At the r2SCAN+rVV10 level, a single Bi adatom on monolayer 1T-ZrS2 shows an adatom–S bond length (shortest) at the most stable site of 2.53 Å, a zad − z_top(clean) at the lowest-energy site of 2.00 Å, a q_Bader at the most stable adsorption site of 0.44 e and a Hirshfeld spin moment (absolute value) of the adsorbed atom at its global-minimum adsorption site of 0.85 μB.